formula	symmetry	system	functional	remark	vertical emission energy for radiative hole capture by the -1 state [eV]
ordered Mg$_{0.5}$Zn$_{0.5}$O	Pmc2$_1$	P replacing O ($\mathrm{P_{O}}$), ordered alloy, Wyckoff position 2a, neighbors: 2 Mg + 2 Zn, mean distance 1.98 Å	r2SCAN with HSE06 band edges	such peaks were too low in GaN; this method missed its lab check on levels	2.09